Computed values

Task: estimate the r2SCAN+rVV10 result for an F atom (bonded to S, and to Ru of the surface; one of 2 alike) of intact adsorbed SF4 on (2×2)-O_hcp/Ru(0001) at θ_O = 0.25 (coverage 0.99 per nm²) (remark: at best metastable, as a reacted form is lower; a bond of the surface opens).
Answer: bond distance R(F–S) 1.84 Å, fluorine–ruthenium bond distance to the surface 2.19 Å and height h above the top non-H atom of the adsorbate-free slab 1.0 Å